First-principles data

Calculations on substitutional Ag on the Ru site (AgRu) in tetragonal RuCuAl4 in I422, #97 (1 in 4) with DFT (PBEsol) yield an electronic DOS in a window of about ±0.4 eV centered on the Fermi energy of 0.443 states/eV per atom.
With DFT (PBE), we obtain for substitutional Nb on the Ti site (NbTi) (site 1 of 2) in rhombohedral ScTi3N4 in R-3m, #166 (16.7% Nb) an electronic DOS in a window of about ±0.4 eV centered on the Fermi energy of 0.368 states/eV per atom.
With DFT (r2SCAN), we obtain for trigonal Zr2AlRu3 in P-3m1, #164 an electronic DOS in a window of about ±0.4 eV centered on the Fermi energy of 0.359 states/eV per atom.
With DFT-LDA, we obtain for rock-salt ZrC in Fm-3m an electronic DOS in a window of about ±0.4 eV centered on the Fermi energy of 0.161 states/eV per atom.
With PBE+D3(BJ), we obtain for the neutral Mo vacancy (VMo) in trigonal TaMoS2Se2 in P3m1, #156 (24-atom cell) an electronic DOS in a window of about ±0.4 eV centered on the Fermi energy of 0.655 states/eV per atom.
Calculations on orthorhombic TaW3Si3Ge in Pmm2, #25 with DFT (PBEsol) yield an electronic DOS in a window of about ±0.4 eV centered on the Fermi energy of 0.589 states/eV per atom.
Calculations on the neutral Nb vacancy (VNb) in 1T-NbS2 (under +1% of biaxial strain in the (0001) plane, 27-atom cell) with PBE+D3(BJ) yield an electronic DOS in a window of about ±0.4 eV centered on the Fermi energy of 0.388 states/eV per atom.
With DFT (PBEsol), we obtain for substitutional Co on the Pd site (CoPd) in tetragonal IrPdGe in P4/nmm, #129 (1 in 8) an electronic DOS in a window of about ±0.4 eV centered on the Fermi energy of 0.689 states/eV per atom, a spin polarisation near the Fermi level of -16.12 %, a cell spin magnetic moment of 2.695 μ_B and a maximum atom-resolved spin moment of 1.933 μ_B.